At the r²SCAN level, HfRu2PtIn2 in P4/mmm, no. 123 shows a density of 13.17 g/cm3, an energy above the convex hull of competing phases of 74 meV per atom, a cohesion energy of 5.43 eV/atom and a D(E_F) of 0.22 per eV per atom. At the r²SCAN+rVV10 level, tetraboron carbide in P21/m, no. 11 shows an E_f of -0.1 eV/atom. In the lab, B4C (R-3m) shows a formation enthalpy of -17.1 kcal/mol (298 K). According to r²SCAN+rVV10 with HSE06 band edges, Fm-3m MgS(100) on Ima2 Ca2Al2O5(110) has a valence band discontinuity ΔE_v (positive if higher in MgS) of -0.736 eV and a conduction band discontinuity ΔE_c (positive if higher in MgS) of -2.19 eV. According to r²SCAN, Ta2Ga in I4/mmm, no. 139 has a theoretical bandgap energy of 0.0 eV. According to r²SCAN+rVV10, KI(100) (Fm-3m)/BaI2(100) (Pnma) has an interface separation energy of 0.197 J/m^2, a d_min (film–substrate) of 3.39 angstrom and an interface dipole of -0.691 eV. At the r²SCAN+rVV10 with HSE06 band edges level, a film of AlAs(110) (F-43m) on Li2S(110) (Fm-3m) shows a valence band discontinuity ΔE_v (positive if higher in AlAs) of 2.04 eV and a conduction band discontinuity ΔE_c (positive if higher in AlAs) of -0.303 eV. At the r²SCAN+rVV10 with HSE06 band edges level, Fm-3m SrF2(110) on Pm-3m BaSnO3(110) shows a valence band discontinuity ΔE_v (positive if higher in SrF2) of -2.13 eV and a conduction band discontinuity ΔE_c (positive if higher in SrF2) of 4.35 eV. According to r²SCAN+rVV10, CoPt(001) (P4/mmm)/ThGe(100) (Fm-3m) has an interface separation energy of 3.37 J/m^2, a d_min (film–substrate) of 2.46 angstrom and a junction contact potential of 1.37 eV. According to r²SCAN+rVV10, NbC(100) (Fm-3m)/NdS(100) (Fm-3m) has an interface separation energy of 1.14 J/m^2, a d_min (film–substrate) of 2.61 angstrom and a junction contact potential of 1.38 eV. According to r²SCAN, Zn2GaTaN4 in I-42m, no. 121 has a r2SCAN-calculated ε_inf of 6.13. At the r²SCAN+rVV10 level, SrO(100) (Fm-3m)/MgO(100) (Fm-3m) shows an interface separation energy of 0.521 J/m^2, a d_min (film–substrate) of 2.21 angstrom and an interface dipole of -0.793 eV. According to HSE, Be2SiC2 in P42/nmc, no. 137 has a theoretical minimum direct band gap of 1.91 eV. According to r²SCAN with HSE06 band edges, the Lu3Si5/SiGe(100) metal-semiconductor junction has an n-type barrier height of 0.252 eV and a p-type barrier height of 0.782 eV. At the r²SCAN+rVV10 level, W(110) on a V2C(111) (ζ-Fe2N structure) substrate shows a work of interfacial separation per unit area of 4.75 J/m^2, a W_ad (capped at 2γ_metal) of 4.75 J/m^2, a θ_c of 77.6 ° and an interfacial distance of 1.68 angstrom. According to r²SCAN+rVV10, Pt(001) on a SnO2-terminated BaSnO3(001) (cubic perovskite structure) substrate (remark: this method failed a lab check: a work of adhesion's change between two substrates) has a work of interfacial separation per unit area of 1.97 J/m^2, a W_ad (capped at 2γ_metal) of 1.97 J/m^2 and a θ_c of 102 °. According to r²SCAN, a Tc4N(101) slab in P2/m, no. 10 has a surface energy γ of 2.3 J/m^2.